First-principles data

compound; space group; system; method; net spin moment [Bohr magnetons per atom]; measured
rhombohedral lanthanum iron oxide; -; -; MS-PBEl; 0.91; LaFeO3 (orthorhombic perovskite, Pnma): saturation moment per atom 0.0088 μB (single crystal, in a saturating field, weak ferromagnetic moment of canted antiferromagnet, bulk)
Fe2Pd8Au; C2/m, No. 12; (100) surface, thickness t = 13.2 Å; HSE12; 0.87; -
FePd2Cu; I4/mmm, No. 139; (100) surface, thickness t = 5.8 Å; GGA-PBEsol; 0.98; -
zircon-type TmCrO4; -; -; r²SCAN+SOC; 0.45; -
Ca3Co4Ga2; C2/m, No. 12; (001) surface, thickness t = 7.7 Å; HSE; 0.72; -
MnNiCu2; I-4m2, No. 119; (100) surface, thickness t = 3.6 Å; HSE; 1.29; -
Ta6Fe7; R-3m; (10-11) surface, 4.1 Å film; r²SCAN; 1.31; -
Fe4Co3Ni; Pmmm, No. 47; -; SCAN+rVV10; 2.27; -